Task: estimate the one-shot HSE06 on r2SCAN+rVV10 orbitals and geometries result for a free-standing (100) film of 6 cation layers cut from monoclinic (P21/c) ZrO2 (with 2 HCl taken up on each face per 28 Å² cell) (remark: not checked against measurements; sensitive to the arrangement of H; the k-mesh can miss a band edge).
Answer: ionisation energy (mean of both faces) 8.64 eV, electron affinity (mean of both faces) 3.92 eV and computed band gap (counting any surface states) 4.72 eV

Q: What does r2SCAN give for a Pb dopant on a Ti site in rutile (titania) (remark: this charge state isn't settled)?
A: The Bader charge of the Pb atom (defect charge +2) is 2.27 e.

Task: estimate the r2SCAN result for an In atom (neighbours O at 2.15, 2.16, 2.19, 2.19, 2.26 and 2.35 Å; nearest metal In at 3.30 Å; 4.85 Å from the defect) at an O vacancy (charge +1; the missing O was bonded to 1 In, 1 Ga and 2 Zn; nearest metals In at 1.7 Å, Ga at 2.0 Å, Zn at 2.3 Å, Zn at 2.6 Å and Ga at 3.5 Å) in amorphous InGaZnO4 cooled from the melt at 3 K/ps (remark: a learned potential made the glass; this form is never the stable one in HSE06).
Answer: net s spin on the atom (in its PAW sphere) 0.002 electrons, net p spin on the atom (in its PAW sphere) 0.000 electrons and net d spin on the atom (in its PAW sphere) 0.000 electrons

Task: estimate the ωB97M-V//ωB97X-D3(BJ) result for gaseous IrCp(PH3) (name: (cyclopentadienyl)(phosphine)iridium).
Answer: change in the cation's energy on relaxing from the neutral's geometry -0.32 eV and change in the anion's energy on relaxing from the neutral's geometry -0.28 eV

Task: estimate the RPBE result for O diffusion in bulk hcp Ru (remark: the same calculation in r2SCAN missed its lab check).
Answer: activation energy including any defect formation 0.99 eV

Task: estimate the a collision-limit estimate on ωB97M-V//PBE0-D3(BJ) result for the gas-phase reaction InH3(NCMe) → InH3 + MeCN (NCMe: acetonitrile) (remark: not checked against measurements).
Answer: log10 of an upper bound on the high-pressure rate constant in s⁻¹ (200 °C) 10.2, log10 of an upper bound on the high-pressure rate constant in s⁻¹ (300 °C) 11.2 and log10 of an upper bound on the high-pressure rate constant in s⁻¹ (400 °C) 11.9

Q: What does r2SCAN+rVV10 on r2SCAN geometries give for an Li atom dissolved interstitially in amorphous WO3 (Fermi level at mid-gap) (remark: not checked against measurements; a learned potential made the glass)?
A: The most stable charge state is 1 e.

Task: estimate the HSE06 on r2SCAN+rVV10 geometries result for zincblende AlN with 8.33% Lu cation substitution (stress-free, one quasi-random Al44Lu4N48 cell) (remark: this method missed its lab check).
Answer: computed band gap (counting any defect levels) 4.34 eV

Task: estimate the r2SCAN result for an O dopant on a N site next to a B monovacancy in c-boron nitride (charge -2) (remark: such values missed their lab check).
Answer: initial-state N 1s binding-energy shift from the perfect crystal (mean over 3 atoms 2.1 Å from the defect's centre) -3.85 eV and initial-state N 1s binding-energy shift from the perfect crystal (mean over 3 atoms 3.2 Å from the defect's centre) -0.84 eV

Q: What does ωB97M-V//r2SCAN+rVV10 give for SiH2I2 adsorbed on the clean β-Ga2O3(010) surface (coverage 0.73 per nm², reacted: split into SiH2 (on O) and 2 × I (on Ga), 2 I-Si bonds opened) (remark: not checked against measurements; the surface is metastable, as it has a lower form; other products may be lower)?
A: The reactive adsorption energy from the gas (negative if exothermic) is -5.18 eV.

Task: estimate the spin-polarized r2SCAN+rVV10 on geometries relaxed without spin result for a wurtzite AlN(0001) film sandwiched between Co-terminated CoSi2(001) electrodes under short-circuit conditions (8 cation planes thick, fluorite-type CoSi2 strained to fit the film, abrupt single-domain model) (remark: the same calculation in r2SCAN+rVV10 missed its lab check; an electrode reconstructed; includes any change in the interface's bonding).
Answer: change in the electron barrier on polarization switching (pointing away from the electrode minus toward it) 1.41 eV

Q: What does B2GP-PLYP-D3(BJ)//ωB97X-D3(BJ) give for the removal of one chlorine atom from an isolated InClI molecule to leave InI (remark: not checked against measurements)?
A: The bond dissociation energy at 0 K is 1.92 eV.

Q: What does r2SCAN+rVV10 give for the etch step *MoO + *F → MoOF(g) (the Mo is an adatom, and takes F from the terrace) on Mo(110) with a terrace F density of 3.6 per nm² (1.12 nm² cell) (remark: not checked against measurements; the open-shell product is less sure)?
A: The overall barrier (largest rise from any state to a later one, desorption included) is 5.43 eV.

Task: estimate the ωB97M-V//PBE0-D3(BJ) result for the gas-phase reaction Al(acac)(CH3)2 → Al(acac)(CH3) + CH3 (acac: acetylacetonate) (remark: not checked against measurements).
Answer: reaction enthalpy at 298 K 333.4 kJ/mol

Q: What does PBEsol give for lanthanum-doped wurtzite Al0.75Sc0.25N (8.33% of cation sites) ((0001) film at -2% biaxial strain, one quasi-random Al32Sc12La4N48 cell, single domain) (remark: not checked against measurements)?
A: The piezoelectric constant e33 is 2.02 C/m², the piezoelectric constant e31 is -0.72 C/m², the piezoelectric constant e15 is -0.60 C/m² and the piezoelectric constant e31,f of a clamped film is -1.72 C/m².

Q: What does r2SCAN give for a N dopant on an O site next to an O monovacancy in hafnium zirconate (HfZrO4) (Pc) (polar orthorhombic phase, Hf and Zr in alternate (001) planes, charge +1, on the O site with 2 Hf at 2.04 to 2.13 Å and 1 Zr at 2.17 Å and the O site with 2 Hf at 2.13 to 2.25 Å and 2 Zr at 2.13 to 2.26 Å) (remark: such values missed their lab check)?
A: The initial-state O 1s binding-energy shift from the perfect crystal (one atom 2.5 Å from the defect's centre) is 0.09 eV, the initial-state O 1s binding-energy shift from the perfect crystal (mean over 2 atoms 2.7 Å from the defect's centre) is 0.09 eV, the initial-state O 1s binding-energy shift from the perfect crystal (one atom 2.8 Å from the defect's centre) is 0.21 eV, the initial-state O 1s binding-energy shift from the perfect crystal (one atom 2.9 Å from the defect's centre) is 0.40 eV, the initial-state O 1s binding-energy shift from the perfect crystal (one atom 3.2 Å from the defect's centre, the lower in value of 2 sorts there) is 0.25 eV and the initial-state O 1s binding-energy shift from the perfect crystal (one atom 3.2 Å from the defect's centre, the higher in value of 2 sorts there) is 0.48 eV.

Q: What does transition-state theory on optB88-vdW//r2SCAN+rVV10 give for the reaction HfCp(NMe2)3 → Hf(C5H5)(NMe2)2* + NMe2* (HfCp(NMe2)3 = (cyclopentadienyl)tris(dimethylamido)hafnium) at a full inhibitor layer of ethanethiol (bound by EtSH → C2H5S* + ½ H2; 6.1 per nm²), less one molecule per cell, on bare Cu(111) (1.48 nm² cell, gas at 10 Pa) (remark: not checked against measurements; a surface atom is drawn up, over an unknown barrier; from a constrained structure, not a true saddle; the final products' energy is unknown; with estimated vibrations)?
A: The log10 of the net rate per site in s⁻¹, ignoring competing reactions (150 °C) is -25.3, the log10 of the net rate per site in s⁻¹, ignoring competing reactions (250 °C) is -21.5 and the log10 of the net rate per site in s⁻¹, ignoring competing reactions (350 °C) is -18.9.

Q: What does HSE06-D3//r2SCAN+rVV10 give for HF on a suspended single layer of WSe2 (coverage 0.66 per nm², intact) (remark: not checked against measurements)?
A: The adsorption energy (negative if bound) is -0.17 eV.

Q: What does optB88-vdW//r2SCAN+rVV10 give for the reaction Hf(NMe2)4 → HfC8H24N4(H)* (in which the surface's O-H bond parts, with what it took from the surface in brackets; Hf(NMe2)4 = tetrakis(dimethylamido)hafnium) at a full inhibitor layer of chlorotrimethylsilane (bound by SiMe3Cl + H* → SiC3H9* + HCl; 2.5 per nm²) on a-HfO2 (6.7 OH/nm²) (1.19 nm² cell) (remark: not checked against measurements; one patch of a glass that a learned potential made)?
A: The transition-state energy (relative to the separated reactants) is -0.74 eV, the activation barrier (from the adsorbed state) is 0.45 eV and the shift of the transition-state energy by the inhibitor (inhibited less uninhibited surface, each at its best site) is 1.53 eV.

Task: estimate the CCSD(T)//ωB97X-D3(BJ) result for gaseous Mo(CO)2(CNMe) (name: dicarbonyl(methyl isocyanide)molybdenum) (remark: not checked against measurements; a ground state's spin is unsure).
Answer: adiabatic ionization energy 6.94 eV

Task: estimate the r2SCAN+rVV10 result for wurtzite-structure Al0.75Sc0.25N with 6.25% cation-site occupancy by zirconium and 2.08% charge-compensating metal-site vacancies ((0001) film at -3% biaxial strain, one quasi-random Al32Sc12Zr3N48 cell) (remark: not checked against measurements).
Answer: lattice constant a 3.177 Å and lattice constant c 5.098 Å

Q: What does PBEsol give for Mo48Si12C40 (amorphous) (melt-quenched) (remark: some light atoms bonded to each other; a learned potential made the glass)?
A: The density of states at the Fermi level is 0.46 states/(eV atom).

Q: What does binary-encounter-Bethe (BEB) theory on Hartree-Fock orbitals with an ωB97M-V threshold give for gaseous MgS (name: magnesium monosulfide) (remark: not checked against measurements)?
A: The electron-impact ionization rate coefficient (Maxwellian electrons, kT = 2 eV) is 1.9e-15 m³/s, the electron-impact ionization rate coefficient (Maxwellian electrons, kT = 3 eV) is 9.5e-15 m³/s, the electron-impact ionization rate coefficient (Maxwellian electrons, kT = 5 eV) is 3.8e-14 m³/s and the electron-impact ionization rate coefficient (Maxwellian electrons, kT = 10 eV) is 1.2e-13 m³/s.

Q: What does r2SCAN on HSE06 geometries give for a vacancy of Sr in tetragonal SrTiO3 (I4/mcm) (charge -1, spin 1/2, about C1 symmetry, nucleus: O with 2 Ti at 2.08 to 2.09 Å and 2 Sr at 2.72 to 2.78 Å, with the most spin) (remark: this charge is never the stable one; some of the distortion may be the host's own)?
A: The quadrupole coupling eQVzz/h of ¹⁷O is -12.0 MHz and the net spin on the atom (in its Voronoi cell) is 0.712 electrons.